Task: estimate the vdW-DF-C09 result for BaAg₂SiS₃Se (P2₁, No. 4) (remark: doubtful: it includes the strain energy of another functional's geometry).
Answer: E_form -1.00 eV/atom

Q: What does vdW-DF-C09 give for BaHfTa2O8 (P-3m1)?
A: The E_form is -3.20 eV/atom.